First-principles data

Crystal  Space group  Case  Method  Result
Sc3Ni4Ge4  Immm  (100) surface, Sc3Ni4Ge4 termination above Sc3Ni4Ge4  r2SCAN  surface energy γ 1.91 J/m²
Na2BeGeO4  P21/c  (001) surface, O termination above Be, from the bulk band edges  HSE06  E_vac − E_CBM 1.47 eV
pyrite-type RuTe2  -  As_{Te}  r2SCAN with HSE06 band edges  (1+/1−) charge transition level above the VBM 0.49 eV; (1+/1−) charge transition level below the CBM 0.25 eV
A-type La2O3  -  N_{O}–Sr_{La} complex  HSE06  pair binding energy (energy cost of separating the pair) for Fermi level in the middle of the gap -0.23 eV; pair binding energy (energy cost of separating the pair) for Fermi level at the conduction band minimum -0.23 eV
β-Si3N4  P63/m  O on N's site next to P on Si's site  r2SCAN  metastable (2+/1+) charge transition level above the VBM 1.30 eV; metastable (1+/0) charge transition level above the VBM 1.02 eV; metastable (0/1−) charge transition level above the VBM 4.07 eV; metastable (1−/2−) charge transition level above the VBM 3.66 eV
ScCoSi  Pnma  (100) surface, Sc termination above Co  r2SCAN  surface energy γ 2.07 J/m²
MgHgCd2Se4  I-42m  -  r2SCAN+rVV10  volume per atom 27.9 Å³ per atom
SrAl2Ge2  P-3m1  (10-11) surface, Al termination above Ge  r2SCAN  Δz of surface Al (positive away from the slab center) -0.39 Å
TaNbC  P3m1  (01-11) surface, Nb termination above C and, on the other side, Ta termination above C  r2SCAN  mean surface excess energy per unit area 2.58 J/m²; azimuthally averaged mean surface stress (tensile > 0) 2.9 N/m
Pd2ZrGa  Fm-3m  (111) surface, half a layer of Ga termination above Pd  r2SCAN  vacuum work function 4.74 eV
ZnMo2O4  Fd-3m  (100) surface, Zn termination above Mo2O4, from the bulk band edges  HSE06  E_vac − E_VBM 4.76 eV
Ta3W  Cmmm  (001) surface, Ta termination above Ta and W  r2SCAN  vacuum work function 4.97 eV